Simulation summary

| Compound | Case | Theory | Average distance between the defect Si atom and 4 neighboring Si atoms [Å] |
|---|---|---|---|
| 4H-SiC | complex formed by a Cl dopant on a C site and antisite Si on the C sublattice, 4H polytype, charge state +2, point group Cs | RPBE at r2SCAN's lattice | 2.145 |